{"formula": "tetragonal Ag₂CuSn", "sg": "P4/mmm", "xc": "DFT-r2SCAN", "density [g/cm³]": 9.548, "mean distance to the nearest neighbour [Å]": 2.849, "lattice constant a [Å]": 4.029, "lattice constant c [Å]": 4.263, "mean distance from the Ag site to its 12 nearest neighbours [Å]": 2.905}
{"formula": "rhombohedral manganese(III) sulfide (Mn₂S₃)", "sg": "R-3c", "case": "at 4.5 GPa", "xc": "mBEEF", "density of states within about 0.2 eV of the Fermi level [states/eV per atom]": 0.418, "largest spin moment on one atom [μB]": 2.550}
{"formula": "rhombohedral SiGe₄", "sg": "R-3m", "case": "-1% biaxial strain in the (11-20) plane", "xc": "MACE-MPA-0 (machine-learned potential)", "energy relative to the unstrained cell [meV/atom]": 2.316, "mean in-plane stress, positive in tension [GPa]": -1.688}
{"formula": "rhombohedral In₂Ga₅P₆Sb", "sg": "R3m", "xc": "DFT-r2SCAN", "volume [Å³/atom]": 22.9}